First-principles data

Pb3Ti2SnO9 in Cm, No. 8 by PBEsol (remark: doubtful) → electron effective mass 1.36 mₑ
cristobalite-type boron phosphate in I-4, No. 82, uniaxial [100] strain of +1%, laterally clamped by PBE+D3(BJ) → electron effective mass 1.39 mₑ
B1 rubidium bromide, P = 2 GPa by LDA → electron effective mass 0.34 mₑ
HfZrGe2O8 in Pmm2, No. 25 by PBE → electron effective mass 0.44 mₑ
In3Ga2AlN6 in P3m1, No. 156, shear strain of +3% between the [11-20] and [1-100] directions by PBEsol (remark: doubtful: the differences between the cells may be largely numerical noise or rounding) → electron effective mass 0.08 mₑ
Mg4HfSiO8 in C2/m, No. 12, P = 12 GPa by r2SCAN → electron effective mass 0.50 mₑ
InGaO3 in R-3, No. 148, -0.5% (0001) biaxial strain by r2SCAN → electron effective mass 0.21 mₑ
stannic oxide in P63/mmc, No. 194 by PBEsol → electron effective mass 0.25 mₑ; vs measured: SnO2 (P42/mnm): electron mass 0.3 m_e (density-of-states)
defect chalcopyrite zinc gallium selenide, -2% (001) biaxial strain by r2SCAN → electron effective mass 0.17 mₑ
Pb3S2Se in P2/m by r2SCAN (remark: doubtful) → electron effective mass 0.17 mₑ
HfSnS4 in P-3m1, No. 164, P = 1 GPa by LDA+SOC → electron effective mass 0.41 mₑ
GeBiSbTe4 in R-3m, No. 166, uniaxial [1-100] strain of +2%, laterally clamped by rVV10 → electron effective mass 0.13 mₑ
MgZnSe2 in R3m, No. 160 by PW91 → electron effective mass 0.14 mₑ
InGaAl2N4 in Pm, No. 6 by r2SCAN → electron effective mass 0.25 mₑ
BiSbSe3 in Cc, +1% biaxial strain in the (100) plane by WC (remark: doubtful: the gap is so narrow that the bands may be inverted) → electron effective mass 0.45 mₑ
In3GaSe2S2 in P3m1, +3% biaxial strain in the (0001) plane by r2SCAN+D3(BJ) → electron effective mass 0.16 mₑ
LaCr2BO6 in R32, No. 155 by PBE+U (remark: not the ground state; doubtful) → electron effective mass 2.61 mₑ
Ba2ZrPbO6 in Fm-3m, No. 225, -0.75% (111) biaxial strain by r2SCAN → electron effective mass 0.37 mₑ
ScSbSe2Te in R3m, No. 160 by r2SCAN+rVV10 → electron effective mass 1.30 mₑ
Mg2PBr in R3m, No. 160 by RPBE → electron effective mass 0.22 mₑ
Cd3SeTe2 in Imm2, No. 44, -1.5% (010) biaxial strain by r2SCAN → electron effective mass 0.09 mₑ
Sc6InAlN8 in Pmmm, No. 47, [100] axis strained uniaxially by +1.5% by PBE → electron effective mass 0.28 mₑ
rutile-type zinc difluoride by LDA (VWN) → electron effective mass 0.42 mₑ
Sb2OTe2, 2D form by PBE → electron effective mass 0.82 mₑ
Sn3Ge3N8 in P-6, +2% uniaxial strain along [1-100] by PBE → electron effective mass 0.17 mₑ
GaAl7As4Sb4 in Cm, No. 8, +3% (100) biaxial strain by PBEsol (remark: doubtful: the gap is so narrow that the bands may be inverted) → electron effective mass 0.08 mₑ
B4N3P in P-43m by PBEsol → electron effective mass 0.35 mₑ
gamma-tungsten(VI) oxide, ε_biax = +4.5% in the (001) plane, all other strains zero by PBE (remark: doubtful) → electron effective mass 0.50 mₑ; vs measured: unstrained WO3 (P21/c): electron mass 0.9 m_e (298 K, approximate value)
TiSi2O6 in C222, No. 21 by rSCAN (remark: doubtful) → electron effective mass 3.66 mₑ
SrTi2SnO6 in P4/mmm by SCAN (remark: doubtful) → electron effective mass 0.65 mₑ
Ba2TiSnO6 in P4/mmm, No. 123 by PBEsol (remark: doubtful) → electron effective mass 0.66 mₑ
Sr2HfGeO6 in Fm-3m, No. 225, at the lattice parameters of Sr2HfSnO6 by PBE → electron effective mass 0.34 mₑ